Simulation summary

HSE06 ΔSCF on r2SCAN+rVV10 geometries gives a C atom (in a molecule with no bond to the surface; bonded to 3 H and C; 3.3 Å above the adsorbate-free surface's top heavy atom) of intact adsorbed acetylacetone (enol) on (101)-oriented α-cristobalite SiO$_2$ with surface concentrations of 2.4 × 10¹⁴ OSi(CH3)3/cm² and 2.4 × 10¹⁴ OH/cm² (surface coverage 0.61 nm⁻²) (remark: its lab check passed, but had no case like this; one of several forms of this termination; at best metastable, as a reacted form is lower) a C 1s binding energy (referenced to the vacuum level of the adsorbate-free surface, calibrated to one measured line) of 291.12 eV.